Computed values

With PBE, we obtain for Lu3CuS3Te2 [P-62m] (+3% equibiaxial strain in (10-10), other strain components zero) a calculated smallest direct gap of 1.459 eV.

With PBEsol, we obtain for Ru3Cu4Al3 [Pm] (under 10 GPa pressure) a volume of 12.1 Å³/atom.

With GFN1-xTB (tight binding), we obtain for InN (indium nitride) [P-6m2] an energy relative to the wurtzite structure of 391.1 meV/atom.

Calculations on TaFe2 [Fd-3m] with PBE yield a net magnetic moment of 0.76 μB/atom.

With HSE06@PBE, we obtain for AlBNP [P3m1] a calculated band gap of 2.05 eV.

Calculations on AlW3 [R-3m] with MACE-MPA-0 (machine-learned potential) yield a formation energy of 0.07 eV/atom.

With r2SCAN+rVV10, we obtain for Y2F3Cl3 [P-6m2] a volume of 16.9 Å³/atom.

With PBE, we obtain for Nb4Fe5Co3 [P63/mmc] a volume of 13.0 Å³/atom.

With HSE06, we obtain for CuInS2 [P63/mmc] a calculated smallest direct gap of 2.143 eV. Measurements on CuInS2 (chalcopyrite, I-42d) find a band gap of 1.43 eV.

Calculations on MgNiF4 [Cmmm] with PBE yield a largest spin moment on one atom of 1.706 μB.

Calculations on ordered Cd0.75Zn0.25Se [P21] with PET-OMAD-S+D3(BJ) (machine-learned potential) yield a formation energy of -0.51 eV/atom.

Calculations on an atomically thin sheet of PbZnSe2 (+1.5% equibiaxial in-plane strain) with PBE (remark: without LO-TO splitting) yield a highest zone-center phonon frequency of 222 cm-1.

With PBEsol, we obtain for SrPbSn2Se6 [P4/mmm] a density of states within about 0.2 eV of the Fermi level of 0.423 states/eV per atom.

Calculations on Ga6AlP2As5 [R3m] with r2SCAN yield a hole mass (harmonic mean over directions) of 0.186 m_e.

With PBEsol, we obtain for ordered Ge0.75Si0.25 [P-3m1] (remark: doubtful: the gap is so narrow that the bands may be crossed or inverted) a calculated smallest direct gap of 0.205 eV.

With PBEsol, we obtain for TlCl [Cmcm] (+1% biaxial strain in the (100) plane, other dimensions held) a hole mass (harmonic mean over directions) of 0.475 m_e, an energy relative to the unstrained cell of 0.674 meV/atom and a mean in-plane stress, positive in tension of 0.462 GPa. Experiment gives unstrained TlCl (phase not stated) a hole mass of 0.98 m_e (transverse, polaron mass, 100 ellipsoid, at 5 K or lower, cyclotron resonance).